{"compound": "zinc blende magnesium sulfide", "method": "WC", "ΔHf [eV/atom]": -1.52, "lab value": "MgS (Fm-3m): formation enthalpy -346 kJ/mol, or -1.793 eV/atom (298.15 K)"}
{"compound": "In2Te3", "space_group": "I41md", "method": "HSE06", "computed direct gap Eg,dir [eV]": 2.050, "lab value": "In2Te3 (F-43m): smallest direct gap 1.14 eV (298 K)"}
{"compound": "L12 Pt₃In", "method": "optPBE-vdW", "ΔHf [eV/atom]": -0.34}
{"compound": "zircon-type scandium arsenate", "space_group": "I4₁/amd, tetragonal", "method": "r²SCAN0", "computed VBM–CBM gap [eV]": 7.13}
{"compound": "ScAl₂N₃ (scandium aluminum nitride)", "space_group": "P3m1, trigonal", "method": "PET-MAD-S 1.6+D3(BJ) (machine-learned potential)", "directionally averaged lattice thermal conductivity κL at 300 K [W m-1 K-1]": 92.88, "phonon thermal conductivity κph in the plane normal to c at 300 K [W m-1 K-1]": 115.5, "lattice thermal conductivity in the c direction at 300 K [W m-1 K-1]": 47.74, "κl,avg (300 K, no isotope scattering) [W m-1 K-1]": 92.95}
{"compound": "Sr₂LaRuO₆ (strontium lanthanum ruthenium oxide)", "space_group": "R-3, rhombohedral", "method": "MACE-MPA-0 (machine-learned potential)", "remark": "not the ground state", "compression modulus [GPa]": 115}
{"compound": "Ti₂Nb₂N₃ (titanium niobium nitride)", "space_group": "I4/mmm, tetragonal", "method": "HSEsol", "average DOS within approximately ±0.2 eV of the Fermi level [states/eV per atom]": 0.362}
{"compound": "La6LuScO2", "space_group": "Fm-3m", "system": "+1% biaxial strain in the (001) plane, other dimensions held", "method": "WC", "average DOS within approximately ±0.2 eV of the Fermi level [states/eV per atom]": 0.927}
{"compound": "YGaCO", "space_group": "P6₃mc, hexagonal", "method": "r2SCAN", "remark": "without LO-TO splitting", "top zone-centre optical mode [cm⁻¹]": 662}
{"compound": "Ag2NaTa3O9", "space_group": "P-3m1", "method": "r²SCAN+D3(BJ)-ATM", "cell volume per atom [Å³ per atom]": 12.3}
{"compound": "Ag₂ZnSiS₂Se₂", "space_group": "Fmm2, orthorhombic", "system": "fixed Ag₂CdSiS₂Se₂ cell", "method": "r2SCAN", "computed VBM–CBM gap [eV]": 0.78}
{"compound": "ZrTiPd₂Cu₂In₂", "space_group": "P-4m2, tetragonal", "method": "r2SCAN", "cell volume per atom [Å³ per atom]": 16.4}